DFT results

Calculations on an intermediate structure in the gas-phase conversion of RhCl₃ and N₂H₄ into Rh(NH₂)₂Cl₃ by oxidative addition (singlet state, after bond formation but before bond cleavage) with ωB97X-D3(BJ) yield an interatomic distance for the N–N bond that undergoes cleavage of 1.40 Å, a MBO(N–N), bond broken by the reaction of 1.09, an internuclear distance R(Rh–N) for the shorter bond formed on going from reactants to products of 1.93 Å, a Rh–N bond order (Mayer) for the shorter of the bonds formed in the reaction of 0.74, a Rh–N bond length (longer bond formed by the reaction) of 2.06 Å and a Rh-N Mayer index, longer of the reaction's new bonds of 0.53.